DFT results

rev-vdW-DF2 run on monoclinic Mg2CuGeO4 (space group Cm, no. 8) finished: atomic volume = 10.4 A^3/atom
SevenNet-l3i5 (machine-learned potential) run on monoclinic PtNi3GeSi3 (space group Pm, no. 6), ε_[100] = +1.5%, uniaxial finished: atomic volume = 13.3 A^3/atom
MACE-MPA-0 (machine-learned potential) run on monoclinic Cd4HfSnO8 (space group P2/m, no. 10), +0.5% (010) biaxial strain finished: atomic volume = 13.4 A^3/atom
MACE-MPA-0 (machine-learned potential) run on orthorhombic BaSrRu2O6 (space group Amm2, no. 38), +1.5% (100) biaxial strain finished: atomic volume = 13.4 A^3/atom
PET-OMat-S (machine-learned potential) run on orthorhombic MgCdHF3 (space group Cmcm, no. 63) finished: atomic volume = 13.1 A^3/atom
PET-OMAD-S (machine-learned potential) run on hexagonal ordered NiP0.5As0.5 (space group P-6m2, no. 187) finished: atomic volume = 13.0 A^3/atom
SevenNet-l3i5 (machine-learned potential) run on Ta2N (space group P-3m1), -2.4% uniaxial strain along [0001] finished: atomic volume = 13.5 A^3/atom
PBEsol run on trigonal BaZn2F6 (space group P-3m1, no. 164) finished: atomic volume = 13.7 A^3/atom